When the gas-phase dissociative ionization e⁻ + Co(NMe2)2 → Co(NMe2) + NMe2⁺ (rearranged) + 2 e⁻ is calculated with PBE0-D3(BJ)//ωB97X-D3(BJ) (remark: not checked against measurements; a ground state's spin is unsure; an electronic state is unsure), the thermodynamic threshold (T = 0 K) is 8.83 eV.

We ran PBE0-D3(BJ) on r2SCAN+rVV10 geometries on the reaction Si-O + H2S → Si-SH + H-O of one molecule with one Si-O bond in SiCO glass without hydrogen (carbon content 9 at.%, represented by Si42C10O64) (attack at Si 4-fold coordinated by O, leaving O 2-fold coordinated by Si with a 133° bond angle, one 1.67 Å bond chosen for low TS and product energies) (remark: barely checked against measurements; the glass is a bond-switching model; probably about 0.2 eV too low, to judge by coupled cluster on molecules) and found that its energy of the activated complex relative to the free gas and the bare glass is 0.49 eV and its ΔE‡ relative to the molecule's lowest minimum beside the bond is 0.98 eV.